DFT results

formula	system	method	remark	result
*CH3NH → *CH2NH + *H over W(110)	-	r2SCAN+rVV10//rev-vdW-DF2	the same calculation in rev-vdW-DF2 missed its lab check	activation barrier from the adsorbed reactant 0.60 eV
CH3NCH* → CH3N* + CH* on Mo(110)	-	optB88-vdW//rev-vdW-DF2	the same calculation in rev-vdW-DF2 missed its lab check	activation barrier from the adsorbed reactant 0.75 eV
SiBrI2(ads) → SiI2(ads) + Br(ads) on Si-terminated Mo3Si(110)	-	r2SCAN+rVV10//rev-vdW-DF2	the same calculation in rev-vdW-DF2 missed its lab check	activation barrier from the adsorbed reactant 0.46 eV
the reaction Al(hfac)(CH3)* → Al(hfac)* + CH3* on Ru(0001)	hfac: hexafluoroacetylacetonate	r2SCAN+rVV10//rev-vdW-DF2	the same calculation in rev-vdW-DF2 missed its lab check	activation barrier from the adsorbed reactant 0.85 eV
the reaction BHN(C(CH3)(NCH3))(CH3)* → Me-amd* + BH* on Rh(111)	Me-amd: N,N'-dimethylacetamidinate	r2SCAN+rVV10//rev-vdW-DF2	the same calculation in rev-vdW-DF2 missed its lab check; only an estimate, as no saddle converged; the slab's lower magnetic state isn't used	activation barrier from the adsorbed reactant 0.85 eV
the reaction COH* → CO* + H* on Si-terminated CoSi2(111)	-	r2SCAN+rVV10//rev-vdW-DF2	the same calculation in rev-vdW-DF2 missed its lab check	activation barrier from the adsorbed reactant 0.60 eV
*CH3CH → *CH2CH + *H over Ni(111)	-	RPBE//rev-vdW-DF2	-	activation barrier from the adsorbed reactant 0.74 eV
reaction CF3C(O)2CHC(CF3)O* → hfac* + O* on Ir(111)	hfac: hexafluoroacetylacetonate	r2SCAN+rVV10//rev-vdW-DF2	the same calculation in rev-vdW-DF2 missed its lab check	activation barrier from the adsorbed reactant 0.71 eV
hydrogen transfer from adsorbed CH3NH2 to the N-terminated ε-TaN(10-11) surface to form adsorbed CH3NH	-	optB88-vdW//rev-vdW-DF2	the same calculation in rev-vdW-DF2 missed its lab check	activation barrier from the adsorbed reactant 0.86 eV; energy of the transition state relative to the gas-phase reactant -1.08 eV
the reaction CH3C(CH2)NH2* → CH2C(CH2)NH2* + H* on Si-terminated NiSi2(111)	-	optB88-vdW//rev-vdW-DF2	the same calculation in rev-vdW-DF2 missed its lab check	activation barrier from the adsorbed reactant 0.58 eV; energy of the transition state relative to the gas-phase reactant -0.57 eV
reaction Al(N(CH3)2)(EtCp)* → Al(EtCp)* + N(CH3)2* on Al/Ir-terminated IrAl(110)	-	r2SCAN+rVV10//rev-vdW-DF2	the same calculation in rev-vdW-DF2 missed its lab check; the barrier may be far too high, as the path may not begin at the reactant's lowest pose	activation barrier from the adsorbed reactant 1.27 eV
the reaction CH3CH2CH* → CH3CH2C* + H* on Si/Ti-terminated C54-TiSi2(131) (axes a < b < c)	-	RPBE//rev-vdW-DF2	-	activation barrier from the adsorbed reactant 0.88 eV
MoOBr4* → MoOBr3* + Br* on the Si-terminated tetragonal MoSi2(112) surface	-	optB88-vdW//rev-vdW-DF2	the same calculation in rev-vdW-DF2 missed its lab check; the surface itself rearranges; further bonds break past the saddle	activation barrier from the adsorbed reactant 0.21 eV
decomposition of adsorbed MoO(NH) to adsorbed MoO and NH over the Mo/N-terminated (001) surface of β-Mo2N	-	r2SCAN+rVV10//rev-vdW-DF2	the same calculation in rev-vdW-DF2 missed its lab check	activation barrier from the adsorbed reactant 1.83 eV
Cu–acac bond cleavage in Cu(acac)2 adsorbed on Cu(111) yielding surface-bound Cu(acac) and acac fragments	acac: acetylacetonate	r2SCAN+rVV10//rev-vdW-DF2	the same calculation in rev-vdW-DF2 missed its lab check	activation barrier from the adsorbed reactant 0.10 eV; energy of the transition state relative to the gas-phase reactant -1.91 eV
elementary step SiHF3* → SiHF2* + F* on the Si-terminated (011) surface of PtSi (axes b < a < c)	-	optB88-vdW//rev-vdW-DF2	the same calculation in rev-vdW-DF2 missed its lab check	activation barrier from the adsorbed reactant 0.88 eV; energy of the transition state relative to the gas-phase reactant 0.59 eV
elementary step CH3CH(CH3)N* → CH3C(CH3)N* + H* at the Al/Ni-terminated (110) surface of NiAl	-	optB88-vdW//rev-vdW-DF2	the same calculation in rev-vdW-DF2 missed its lab check	activation barrier from the adsorbed reactant 0.92 eV
splitting of CH3CCH* into CH3C* + CH* on the mixed aluminum/rhodium-terminated RhAl(110) surface	-	RPBE//rev-vdW-DF2	-	activation barrier from the adsorbed reactant 2.02 eV; energy of the transition state relative to the gas-phase reactant 0.57 eV